First-principles data

compound & space group & functional & remark & highest zone-center phonon [cm⁻¹] \\
\hline
La$_5$YAu$_4$Ga$_2$ & I4mm & PET-OMat-S (machine-learned potential) & without LO-TO splitting & 158 \\
RhAs$_2$ & P2$_1$/c & DFT-PBEsol & without LO-TO splitting & 300 \\